crystal	space group	method	energy of formation [eV per atom]
Tl2RbAsF6	Fm-3m, no. 225	PET-MAD-S 1.6 (machine-learned potential)	-2.15